Computed values

Q: What does r²SCAN+rVV10//rev-vdW-DF2 give for the reaction TiBr4(g) + 3/2 SiH4(g) → TiSi(s) + 1/2 SiBr2(g) + 3/2 H2(g) + 3 HBr(g) (remark: this method missed its lab check, putting depositions too far uphill)?
A: The reaction energy from total electronic energies is 3.36 eV, the ΔrG at 200 °C, pi = 1 bar for every gas is 1.79 eV, the ΔrG at 300 °C, pi = 1 bar for every gas is 1.49 eV and the ΔrG at 400 °C, pi = 1 bar for every gas is 1.19 eV.

Task: estimate the DFT-r2SCAN result for Zr5AlSn3 [P63/mcm] (r2SCAN structure).
Answer: average carrier speed at the Fermi level 3.43 ×10⁵ m/s

Task: estimate the LAK on r²SCAN geometries result for an O atom (bonded to 3 In; 2.85 Å from the defect) at an O vacancy holding one H (charge +1; as H on metal; the missing O was bonded to 3 In and 1 Zn; nearest metals Zn at 1.9 Å, In at 2.2 Å, In at 2.4 Å, In at 2.6 Å and In at 3.5 Å) in amorphous In-Ga-Zn oxide (In:Ga:Zn = 2:1:1) (remark: such values missed their lab check; a learned potential made the glass).
Answer: C_Q (e²qQ/h) of ¹⁷O 4.51 MHz

Q: What does optB88-vdW//rev-vdW-DF2 give for the elementary step IrH(PF3)2* + * → IrH(PF3)* + PF3* on Ir(111) (remark: the same calculation in rev-vdW-DF2 missed its lab check; the saddle has no imaginary mode on a rigid slab)?
A: The activation energy (Ea) relative to the adsorbed reactant state is 0.41 eV.

Task: estimate the LAK on r²SCAN geometries result for a Ga atom (neighbours O at 1.90, 1.90, 1.91 and 1.96 Å; H at 1.90 Å; nearest metal Ga at 3.10 Å; 1.9 Å from the defect) at an O vacancy holding one H (charge +1; as H on metal; the missing O was bonded to 1 In and 2 Ga; nearest metals Ga at 1.9 Å, Ga at 2.1 Å, In at 2.3 Å, Zn at 2.8 Å and Zn at 3.1 Å) in amorphous InGaZnO4 (remark: such values missed their lab check; a learned potential made the glass; includes a lasting rearrangement of the glass).
Answer: ⁷¹Ga NMR quadrupolar coupling parameter C_Q 11.9 MHz and electric field gradient asymmetry parameter 0.58

Task: estimate the HSE06 ΔSCF on r²SCAN geometries result for a Ga atom (with a share of the trapped electrons; neighbours O at 1.89, 1.90 and 1.90 Å; nearest metal In at 2.59 Å; 2.83 Å from the defect) at interstitial H (charge -1; as a hydroxyl; nearest metals Zn at 2.3 Å, Zn at 2.4 Å, Ga at 2.7 Å, Zn at 2.7 Å and Ga at 2.7 Å) in amorphous In-Ga-Zn-O (In:Ga:Zn = 2:2:1) (remark: not checked against measurements; a learned potential made the glass; the structure isn't a minimum in HSE06; metals trap two of the electrons, and in HSE06 such forms are almost never as stable as charge +1; without the cell's charged background, about 0.2 eV higher per unit of positive charge).
Answer: gallium 2p core-level binding energy minus its mean value in the film without defects -0.57 eV

Q: What does RPBE + harmonic transition-state theory on rescaled r²SCAN geometries and vibrations give for O migration by the interstitial mechanism in NbAl3 [I4/mmm] (in the fastest direction, within the (001) plane, under 1 bar each of H2O and H2, as if the solution stayed dilute and no compound formed) (remark: not checked against measurements)?
A: The log₁₀ of the permeability Φ (atoms m⁻¹ s⁻¹) at 100 °C is -1.6, the log₁₀ of the permeability Φ (atoms m⁻¹ s⁻¹) at 400 °C is 8.2 and the log₁₀ of the permeability Φ (atoms m⁻¹ s⁻¹) at 800 °C is 12.9.

Task: estimate the binary-encounter-Bethe (BEB) theory on Hartree-Fock orbitals with an ωB97M-V threshold result for gaseous Co(allyl)(CO) (name: (allyl)(carbonyl)cobalt) (remark: not checked against measurements; its ionization threshold is unsure; Hartree-Fock's electronic state may differ from DFT's).
Answer: electron-impact ionisation rate coefficient for Maxwellian electrons at kT = 2 eV 6.8e-16 m³/s, electron-impact ionisation rate coefficient for Maxwellian electrons at kT = 3 eV 3.6e-15 m³/s, electron-impact ionisation rate coefficient for Maxwellian electrons at kT = 5 eV 1.8e-14 m³/s and electron-impact ionisation rate coefficient for Maxwellian electrons at kT = 10 eV 8.4e-14 m³/s

Task: estimate the ωB97X-D3(BJ) result for the gas-phase silylation ScCp2Cl + SiH4 → Sc(SiH3)Cp2 + HCl.
Answer: first reactant's reacting Sc–Cl bond length 2.37 Å, Mayer bond order of the first reactant's reacting scandium–chlorine bond 1.00, Sc Hirshfeld charge (first reactant) 0.44 e, r(H-Si) for the reacting bond of reactant 2 1.48 Å and MBO(H–Si) for the reacting bond in the second reactant 0.96

Task: estimate the rev-vdW-DF2 result for the reaction Zn(C2H5)(hfac)* → Zn(hfac)* + C2H5* on Cu(111) (hfac: hexafluoroacetylacetonate).
Answer: stretched Zn-C bond length in the TS geometry (bond breaking) 2.70 Å, magnitude of the imaginary vibrational wavenumber at the saddle point, slab kept rigid 70 cm^-1, Q_ads^TS (Bader, net) -0.17 e and E_ZPE(TS) − E_ZPE(IS) 0.00 eV

Task: estimate the TASK on r²SCAN+rVV10 geometries result for the 2H polytype of MoSe2 (P63/mmc) with vanadium replacing 12.5% of the molybdenum (2.0×10²¹ dopant atoms per cm³) (layered bulk, neutral dopants in a periodic supercell, undoped r2SCAN+rVV10 lattice parameters, without SOC) (remark: not checked against measurements; one dopant per cell can't show mixed charge states).
Answer: number of mobile holes per impurity atom 1

Q: What does rev-vdW-DF2 give for the band of the N-H stretch of NH bonded to Hf and Si (one mode per cell) at the reacting site after the step N-H* + HfCl4 → N-HfCl3* + HCl on α-cristobalite SiO2(101) with a surface NH2 density of 4.9 nm⁻² (1.6 nm² per periodic cell) (remark: such values missed their lab check in r2SCAN+rVV10; one of several forms of this termination; the product may have lower forms)?
A: The harmonic vibrational frequency is 3298 cm^-1.